Within r²SCAN+rVV10, As2FeRbZn (space group P4_2/mmc) is found to have an E_f of -0.43 eV per atom.